Calculated properties

According to r2SCAN with HSE06 band edges, antisite Al on the Ti sublattice in Al4TiO8 in C2/m (remark: further charges may be stable) has an unpaired-spin count for q = 0 of 1 and an unpaired-spin count for q = -1 of 0.00.